First-principles data

- wurtzite Al₀.₆₇Sc₀.₃₃N co-doped with Ca on 8.33% of cation sites and O on 8.33% of anion sites, stress-free, one quasi-random Al28Sc16Ca4N44O4 cell, lowest unconstrained path found for polarization reversal in 48 formula units: DFT (r2SCAN) (remark: not checked against measurements) switching barrier Eb 63.9 meV per formula unit
- YSi (space group Cmcm), 0.2 at.% excess Y: RPBE + dilute-defect thermodynamics (remark: the same calculation in r2SCAN missed its lab check on diffusion in compounds; a lower path may exist) apparent activation energy of b-axis diffusion at 300 °C, Si vacancy mechanism, formation plus migration 4.27 eV, apparent activation energy of b-axis diffusion at 300 °C, Y vacancy mechanism, formation plus migration 6.04 eV, Ea = E_f + Em for diffusion along [010] mediated by Si antisite-vacancy pairs at 300 °C, effective value 10.70 eV, Ea = E_f + Em for diffusion along [010] mediated by Y antisite-vacancy pairs at 300 °C, effective value 3.79 eV, total effective activation energy along b for diffusion by vacancy pairs (divacancies) at 300 °C, formation plus migration 4.99 eV, effective Arrhenius activation energy at 300 °C for interstitial diffusion of Si along [010], defect formation included 5.80 eV
- aqueous-phase B–O bond scission by H2O, assisted by H₂SO₄, in the B(OH)₂–OSi(OH)₃ cluster model of borosilicate glass, 3 further explicit waters, etchant at 1 mol/L, its parts already together, associative path: PBE0-D3(BJ)/SMD//B3LYP-D4 (remark: this method missed its lab check) Δ‡G at 25 °C (greatest increase from the reactants or any preceding local minimum) 51.7 kJ/mol, log₁₀(k_TST/s⁻¹) per bond (25 °C, [preassociated etchant] = 1 M) 3.7
- F_O in amorphous In-Ga-Zn-O (In:Ga:Zn = 1:1:2), at an O site originally bonded to Ga at 1.90 Å, Zn at 2.08 Å, In at 2.09 Å, Zn at 2.25 Å: hybrid DFT (HSE06) (remark: a learned potential made the glass; not checked against measurements; one site in one model; includes a lasting rearrangement of the glass) energy change on filling the oxygen vacancy from ½F₂ (charge 0 before and +1 after, Fermi level at the conduction band edge, negative if favourable) -3.53 eV, energy change on filling the oxygen vacancy from ½F₂ (charge +2 before and +1 after, Fermi level at the conduction band edge, negative if favourable) -3.75 eV
- dried amorphous SiO2, with strained, exposed Si and 1.4 free OH per nm², reaction MoCl5 → MoCl4* + Cl* at a full inhibitor layer of butanethiol (bound by BuSH → C4H9S* + H*; 0.7 per nm²), 1.45 nm² cell, gas at 10 Pa: transition-state theory on rev-vdW-DF2//r2SCAN+rVV10 (remark: not checked against measurements; one patch of a glass that a learned potential made; the product can fall back, so it assumes a further step that takes 1 s; the slab has a lower form; with estimated vibrations) common logarithm of the net per-site reaction rate in s⁻¹ at 250 °C, competition from other reactions ignored -4.6, common logarithm of the net per-site reaction rate in s⁻¹ at 400 °C, competition from other reactions ignored -6.5, common logarithm of the net per-site reaction rate in s⁻¹ at 550 °C, competition from other reactions ignored -7.8
- Ge-I, aluminum on a lattice site, in the growth that favours it most, with chemical potentials relative to the elements of 0 eV for Al and 0 eV for Ge: r2SCAN with HSE06 band edges + a hydrogenic model with r2SCAN's band mass (remark: an unsure finite-size correction; not checked against measurements) ΔEf(q = 0) with the Fermi energy at the VBM 0.31 eV
- second intermediate in the aqueous cleavage of the Si-Si bond of SiF-Si across the dimer of a nine-atom cage cut from Si(100) and capped with H (a cluster model of silicon) by HF, 3 further explicit waters, etchant at 1 mol/L, associative path; at this point: with the bond broken and a new group on the center: ωB97M-V/SMD//B3LYP-D4 IAO partial charge of the central Si 1.16 e, IAO charge on the leaving Si -0.40 e
- amorphous InGaZnO4 (cooled at 3 K/ps), O atom (bonded to 2 In, 1 Ga and 1 Zn; 2.94 Å from the defect) at an O vacancy (charge +2; the missing O was bonded to 2 In and 2 Ga; nearest metals Ga at 2.0 Å, Ga at 2.3 Å, In at 2.5 Å, In at 2.5 Å and Ga at 3.0 Å): DFT (r2SCAN) (remark: not checked against measurements; a learned potential made the glass; without the cell's charged background, about 0.2 eV higher per unit of positive charge; with the core hole its sign may differ) O 1s binding energy shift in the initial-state approximation, relative to the O mean in the pristine film 0.43 eV, change in the atom's initial-state O 1s binding energy on introducing the defect 0.15 eV
- (001) silicon with a nitrided SiO₂ dielectric, Si atom (bonded to 3 O at 1.62 to 1.64 Å and 1 Si at 2.36 Å; 0.2 Å into the amorphous SiO2 from the interface) in a stack: r2SCAN ΔSCF on HSE06 geometries (remark: atoms' shifts narrowly missed their lab check; one small model of the interface; the frozen core made Si's shifts 12% too large in test molecules; includes this model's interface dipole) silicon 2p binding energy minus its average over the interior of the Si layer 2.66 eV
- the reaction cyclo[C(CHC)CCCHCHCH]* → CCHCHCHC(C)CHC* on Ru(10-11): rev-vdW-DF2 (remark: not checked against measurements) ΔrE for separately adsorbed species -0.38 eV
- m-HfO₂, zirconium-hydrogen pair (Zr_{Hf}–Hᵢ), net spin 1 μB at charge 0 and 0 μB at charge -1, in a metastable form at charge 0: HISS + one-dimensional multiphonon theory with HSE06 coupling (remark: one charge is never the lowest (negative U); one vibration describes it poorly; depends on where the coupling is taken; such values missed their lab check badly, and real capture can be far faster) direct multiphonon electron capture cross-section at 300 K, charge state 0 1.2e-17 cm²
- gas-phase reaction MoOCl4 + Si(OOH)(OSiH3)3 → MoO(OOSi(OSiH3)3)Cl3 + HCl, second reactant: a molecular model of a hydroperoxide; surface modeled: silica: ωB97M-V//ωB97X-D3(BJ) Eckart tunnelling factor κ at 100 °C for the highest TS 1.5, Eckart tunnelling factor κ at 200 °C for the highest TS 1.3, Eckart tunnelling factor κ at 300 °C for the highest TS 1.2, Eckart tunnelling factor κ at 400 °C for the highest TS 1.1
- 3R-MoS₂ (space group R3m), chlorine atom occupying a sulfur lattice site, on the 3a site with 3 Mo neighbours at a mean 2.40 Å: hybrid DFT (HSE06) (remark: unreliable, as a larger cell changes the relaxation energy greatly; this method missed its lab check on levels) average phonon energy ⟨ħω⟩ for hole trapping at a defect of charge 0 32 meV
- gaseous TiCl3I⁺, doublet, cation of: trichloroiodotitanium: ωB97X-D3(BJ) smallest titanium–chlorine internuclear separation (central atom to ligand) 2.112 Å, longest Ti–Cl distance from the central atom to a ligand 2.127 Å, Ti–I separation 2.683 Å, smallest Cl–Ti–Cl bond angle 114 °, largest angle subtended at Ti by two Cl atoms 116 °, smallest Cl–Ti–I bond angle 91 °
- gas-phase reaction Si(OMe)4 → SiH(OMe)3 + HCHO: transition-state theory on CCSD(T)//PBE0-D3(BJ) (remark: not checked against measurements) log10 of the first-order rate coefficient at the high-pressure limit, in s⁻¹, at 200 °C -23.6, log10 of the first-order rate coefficient at the high-pressure limit, in s⁻¹, at 300 °C -17.1, log10 of the first-order rate coefficient at the high-pressure limit, in s⁻¹, at 400 °C -12.6
- gas-phase ion-pair dissociation e⁻ + CrO₂(OH) → CrO(OH)⁺ + O⁻ + e⁻: B2GP-PLYP-D3(BJ)//ωB97X-D3(BJ) (remark: not checked against measurements; the double hybrid and the other functionals disagree; spin-contaminated) thermodynamic threshold (T = 0 K) 10.94 eV